First-principles data

| compound | space group | system | method | remark | result |
|---|---|---|---|---|---|
| cubic Lu$_{2}$NO | No. 227 | - | r2SCAN | - | density 12.08 g cm⁻³; average nearest-neighbor distance 2.339 Å; lattice parameter a 9.419 Å |
| Ti6MoCu | Pmmm | - | BEEF-vdW | - | atomic volume 16.3 A^3/atom |
| trigonal Tl$_{2}$LiMnH$_{6}$ | No. 164 | under 2 GPa | HSE06 | doubtful | calculated band gap E$_{g}$ 0.88 eV |
| monoclinic YPS | No. 11 | - | LDA | - | calculated band gap E$_{g}$ 5.19 eV |
| rhombohedral Ga$_{4}$Te$_{2}$SeS | No. 160 | - | rVV10 | - | atomic volume 27.7 A^3/atom |
| rhombohedral Co$_{3}$GaVSe$_{8}$ | No. 160 | - | r2SCAN | - | calculated band gap E$_{g}$ 0.00 eV |
| Pb3Hg2S2Te3 | Cm | +1.6% uniaxial strain along [010], other dimensions held | PBEsol | doubtful | first-shell Te bond distance (max.) 3.190 Å |
| hexagonal barium digermanide | No. 191 | - | PBEsol | - | formation energy from the elements -0.52 eV atom⁻¹ |